Ge(100)-(2×1), with one H on each dimer atom, surface Ge atom (bonded to H and 2 Ge, and to Cl of the adsorbate; level with the adsorbate-free surface's top heavy atom; one of 2 alike) beside reacted Cl2 (split into 2 × Cl (on Ge)), coverage 0.78 per nm² by r2SCAN+rVV10 (remark: other products may be lower) => bond length Ge-H 1.53 Å, bond length Ge-Ge 2.43 Å, bond length Ge-Cl (to the adsorbate) 2.19 Å